As measured, CuHgSeCl (orthorhombic) has a density of 6.71 g/cm³.
Q: What does r2SCAN+D4 give for CuHgSeCl (Pmc21)?
A: The density is 6.52 g/cm^3 and the formation energy ΔEcp relative to the most competing phases is 22 meV atom⁻¹.

Task: estimate the r2SCAN+rVV10 result for CsSnTaS5 (P1).
Answer: density 4.46 g/cm^3, formation energy ΔEcp relative to the most competing phases 41 meV atom⁻¹ and cohesive energy Ec 4.51 eV per atom

In the lab, CsReO4 (orthorhombic H0_4, Pnma) shows a density of 4.99 g/cm³.
Q: What does r2SCAN give for CsReO4 (I41/a)?
A: The density is 4.95 g/cm^3, the formation energy ΔEcp relative to the most competing phases is -200 meV atom⁻¹ and the cohesive energy Ec is 5.32 eV per atom.

When TlInSe2 (tetragonal, I4/mcm) is measured, the density is 7.18 g/cm³ (single crystal, 293 K).
Q: What does r2SCAN give for TlInSe2 (P63/mmc)?
A: The density is 7.28 g/cm^3, the formation energy ΔEcp relative to the most competing phases is 26 meV atom⁻¹ and the cohesive energy Ec is 3.03 eV per atom.

Task: estimate the r2SCAN result for Ba2SrO2 (P-3m1).
Answer: density 5.04 g/cm^3, formation energy ΔEcp relative to the most competing phases 159 meV atom⁻¹, cohesive energy Ec 4.46 eV per atom and total DOS at the Fermi energy 0.56 per eV per atom

Q: What does r2SCAN+rVV10 give for TlGaAs2 (Pmc21)?
A: The density is 6.75 g/cm^3, the formation energy ΔEcp relative to the most competing phases is 80 meV atom⁻¹, the cohesive energy Ec is 3.02 eV per atom and the total DOS at the Fermi energy is 0.00 per eV per atom.

Q: What does r2SCAN give for CsCl-type LaIn?
A: The density is 6.79 g/cm^3 and the total DOS at the Fermi energy is 0.43 per eV per atom.

Q: What does r2SCAN+rVV10 give for CaGa2Br5Cl (Pnma)?
A: The density is 3.89 g/cm^3, the formation energy ΔEcp relative to the most competing phases is 11 meV atom⁻¹ and the cohesive energy Ec is 3.29 eV per atom.

Task: estimate the r2SCAN result for Ba4GeTe2 (Cmcm).
Answer: density 4.57 g/cm^3, formation energy ΔEcp relative to the most competing phases 100 meV atom⁻¹ and cohesive energy Ec 3.75 eV per atom

Task: estimate the r2SCAN result for Pd2AgH2 (I4/mmm).
Answer: density 10.30 g/cm^3, formation energy ΔEcp relative to the most competing phases 26 meV atom⁻¹, cohesive energy Ec 3.22 eV per atom and total DOS at the Fermi energy 0.17 per eV per atom

Task: estimate the r2SCAN result for Sr3MgGe2O8 (P21/c).
Answer: density 4.32 g/cm^3, formation energy ΔEcp relative to the most competing phases 31 meV atom⁻¹ and cohesive energy Ec 5.36 eV per atom

Q: What does r2SCAN give for SmNi2Sb2 (P4/nmm)?
A: The density is 8.71 g/cm^3, the formation energy ΔEcp relative to the most competing phases is 28 meV atom⁻¹ and the total DOS at the Fermi energy is 0.39 per eV per atom.

Q: What does r2SCAN give for MgTi4C2S (P-6m2)?
A: The density is 4.02 g/cm^3, the formation energy ΔEcp relative to the most competing phases is 25 meV atom⁻¹, the cohesive energy Ec is 5.81 eV per atom and the total DOS at the Fermi energy is 0.36 per eV per atom.

Q: What does r2SCAN give for L21 Fe2VGa?
A: The density is 7.93 g/cm^3, the formation energy ΔEcp relative to the most competing phases is 16 meV atom⁻¹, the cohesive energy Ec is 4.37 eV per atom and the total DOS at the Fermi energy is 0.35 per eV per atom.

Q: What does r2SCAN give for LaFe12B6 (R-3m)?
A: The density is 7.13 g/cm^3, the formation energy ΔEcp relative to the most competing phases is 78 meV atom⁻¹, the cohesive energy Ec is 5.27 eV per atom and the total DOS at the Fermi energy is 0.61 per eV per atom.

Q: What does r2SCAN+rVV10 give for GeBrF5 (C2/c)?
A: The density is 3.67 g/cm^3, the formation energy ΔEcp relative to the most competing phases is 61 meV atom⁻¹ and the cohesive energy Ec is 3.38 eV per atom.

Q: What does r2SCAN+D4 give for ordered HfSe1.5S1.5 (Pm)?
A: The density is 6.50 g/cm^3 and the formation energy ΔEcp relative to the most competing phases is 14 meV atom⁻¹.

Q: What does r2SCAN give for InF (Pbcm)?
A: The density is 5.58 g/cm^3 and the cohesive energy Ec is 3.48 eV per atom.

Q: What does PBEsol give for NdRe4Si2 (Cmmm)?
A: The density is 13.42 g/cm^3 and the total DOS at the Fermi energy is 0.70 per eV per atom.

Q: What does r2SCAN give for Ca2ReH6 (Fm-3m)?
A: The density is 4.61 g/cm^3 and the cohesive energy Ec is 3.33 eV per atom.

Q: What does r2SCAN give for Lu2BiZrO4 (P4/mmm)?
A: The density is 9.41 g/cm^3, the cohesive energy Ec is 6.65 eV per atom and the total DOS at the Fermi energy is 0.063 per eV per atom.

Task: estimate the r2SCAN result for Y3ZrC2H4 (P-3m1).
Answer: density 4.96 g/cm^3, formation energy ΔEcp relative to the most competing phases 52 meV atom⁻¹, cohesive energy Ec 4.99 eV per atom and total DOS at the Fermi energy 0.23 per eV per atom

Task: estimate the r2SCAN result for TlAsS3 (P21/c).
Answer: density 4.61 g/cm^3, formation energy ΔEcp relative to the most competing phases 81 meV atom⁻¹ and cohesive energy Ec 2.95 eV per atom

Task: estimate the r2SCAN+rVV10 result for Na2Si3O7 (P21/c).
Answer: density 2.53 g/cm^3, formation energy ΔEcp relative to the most competing phases 22 meV atom⁻¹ and cohesive energy Ec 5.87 eV per atom